Computed values

orthorhombic CaAlGaSe₄ (Ama2); MACE-MPA-0 (machine-learned potential) (remark: without LO-TO splitting); maximum zone-center phonon frequency (no LO-TO splitting): 363 cm⁻¹
trigonal MgCd₃Zn₂S₆ (P3m1); r²SCAN (remark: without LO-TO splitting); maximum zone-center phonon frequency (no LO-TO splitting): 386 cm⁻¹
cubic V₃W₅ (Im3̄m), +1.5% (110) biaxial strain, out-of-plane dimension fixed; GGA-PBEsol (remark: without LO-TO splitting); maximum zone-center phonon frequency (no LO-TO splitting): 290 cm⁻¹
CsBaSb (P4/nmm); GGA-PBEsol (remark: without LO-TO splitting); maximum zone-center phonon frequency (no LO-TO splitting): 109 cm⁻¹
trigonal Cd₂SeTe (P3m1); PBE0+SOC (remark: without LO-TO splitting); maximum zone-center phonon frequency (no LO-TO splitting): 173 cm⁻¹
tetragonal In₃BN₂P₂ (P4̄m2), (001) biaxial strain, ε = -0.75%; HSE (remark: without LO-TO splitting); maximum zone-center phonon frequency (no LO-TO splitting): 670 cm⁻¹
tetragonal CdZrZn₂ (P4/mmm); HSE (remark: without LO-TO splitting); maximum zone-center phonon frequency (no LO-TO splitting): 185 cm⁻¹
La3FeBi (R3m), -2% biaxial strain in the (0001) plane; HSE (remark: without LO-TO splitting); maximum zone-center phonon frequency (no LO-TO splitting): 141 cm⁻¹